Calculated properties

Crystal  Space group  Case  Theory  Remark  Result
CdCl2-type cobalt(II) chloride  -  2D slab, 1 monolayer  rVV10  -  largest spin moment on one atom 2.508 μB
CoPW(0 0 1)  Pnma, No. 62  10.0 Å thin film  r2SCAN  -  work function 4.31 eV
copper gallium oxide(1 0 0)  Pna2₁, No. 33  8.0 Å thin film  r2SCAN  -  surface energy 0.87 J/m²
2H-tungsten diselenide  P6₃/mmc, No. 194  neutral missing W atom, 24-atom host supercell, W-rich regime  LDA  doubtful: it includes the strain energy of another functional's geometry  defect formation energy 4.91 eV
WSSe  R3m  sheet, 1 layer  rSCAN  doubtful  electron affinity 4.11 eV
lithium bismuthide(0001)  P6₃/mmc, No. 194  8.5 Å thin film  HSE06  -  calculated smallest direct gap 1.418 eV
Hg₃Se₂Te₂Zn  P1, No. 1  -  r2SCAN  -  lattice constant a 4.405 Å; lattice constant b 7.653 Å; lattice constant c 7.693 Å
InMgRuZr(1 1 0)  P4mm, No. 99  4.6 Å thin film  optB88-vdW  -  work function 3.82 eV
AlGaS₂Se  Cm, No. 8  -  PBEsol  -  density 4.020 g/cm³; mean distance to the nearest neighbour 2.355 Å; lattice constant a 15.51 Å; lattice constant b 3.678 Å; lattice constant c 7.108 Å; β of the conventional cell 102.2 °
hP12-tungsten diboride  P6₃/mmc, No. 194  C substitutional on B (site 1 of 3), substituted fraction x = 1/32  PBEsol  -  lattice constant a 2.993 Å; lattice constant c 13.98 Å; mean distance from the doped site to its 3 nearest neighbours 1.806 Å; change in volume per atom -0.361 %
alane(0 1 0)  Pnnm, No. 58  3.7 Å thin film  PET-OMAD-S (machine-learned potential)  -  surface energy 0.50 J/m²
Mo₄SSeTe₆  -  neutral missing Mo atom (next to 2 Mo, 1 S and 5 Te) in a sheet, 24-atom cell, chemical potentials of the pure elements  PBEsol  -  defect formation energy 1.95 eV